DFT results

A (11$\bar{2}$0)-oriented surface of ZnHfN$_{2}$ (R$\bar{3}$m) (6.6 Å film) was studied in PET-OMAD-S (machine-learned potential), where its E$_{surf}$ equals 1.2 J m⁻². A neutral S interstitial in La$_{4}$Cu$_{4}$O$_{4}$SSe$_{3}$ (P4mm) (32-atom cell) was studied in HISS, where its computed largest E$_{g}$ near the Fermi energy equals 2.382 eV and its computed energy of the lowest unoccupied state relative to the highest occupied state equals 2.382 eV.